First-principles data

La5W2O12 (C2/m) by HSE06, with a core hole => spread of O 1s binding energies across sites (HSE06) 1.46 eV
AlZrV2O6 (R3) by DFT-r2SCAN => shear modulus of elasticity 92 GPa, modulus of elasticity 240 GPa
SiC (Pbam, No. 55), carriers: holes by PBEsol, with the gap widened to HSE06's => ε_∞ (scissor-corrected to the HSE06 gap) 6.3, total (electronic + ionic) dielectric constant with the gap shifted to that of HSE06 9.9
PtGeTe (Pca21, No. 29) by DFT-PBEsol => average volume per atom 20.4 Å3/atom